Calculated properties

Compound; Symmetry; Method; ΔH_f [eV/atom]
MgZrS3; P21/m; r²SCAN; -1.7
CaPd₄Sb₂Zn; R3̄m; r²SCAN; -0.6
CoSb3(PO4)6; P1; r2SCAN+U; -2.1
FeNi₅Zn₄; P4/mmm; r²SCAN; -0.2
In2HfBr5Cl; I4mm; r2SCAN+rVV10; -1.3
PaRb₃Se₈U₃; R3̄m; r2SCAN+rVV10; -1.6
Cl₆Eu₂Rb; P3̄1m; r2SCAN+rVV10; -2.6
AgGa₂Mg₆; C2/m; r²SCAN; -0.1
CsTl2AcCl6; R3; r2SCAN+rVV10; -2.1
SbTe₅Y₅; C2/m; r2SCAN+rVV10; -1.6
InLa₄Ru; F4̄3m; r²SCAN; -0.4
FeGe₈Y₄; Pmm2; r²SCAN; -0.6
Sc2RuSn; P4/mmm; r²SCAN; -0.6
BaBr₆RbU; P3̄1c; r2SCAN+U; -2.1
GaMn₂Ti; Fm3̄m; r²SCAN; -0.3
Ge₂Hg₃K₂S₈; Aea2; r2SCAN+rVV10; -0.7
Fe₄Pd₅V; P4/mmm; r²SCAN; -0.1
AuI₃Te; P1; r2SCAN+rVV10; 0.0
LaMg₆Sc; P4/mmm; r²SCAN; -0.1
Hf3Mn2Ir; P4/mmm; r²SCAN; -0.4
GaNiV₂; Immm; r²SCAN; -0.3
FeIrTe4; P21/c; r²SCAN; -0.2
Ni2Ir; C2/m; r²SCAN; 0.0
In₂RhRu; P4/mmm; r²SCAN; -0.3
AuNiY₂; Amm2; r²SCAN; -0.6
F₁₄Hg₃Rb₆; P3; r²SCAN; -2.2
F₈FeNa₂Tc; Cmmm; r2SCAN+U; -2.7
Ir₅NiS₈; F4̄3m; r²SCAN; -0.4
C₁₂H₈MnN₈; P2₁; r2SCAN+rVV10; 0.0
As₂Fr₂Ti; Ibam; r2SCAN+rVV10; -0.8
CaH₄Th; P4/mmm; r²SCAN; -0.6
CaLaAuGe; F-43m; r²SCAN; -0.9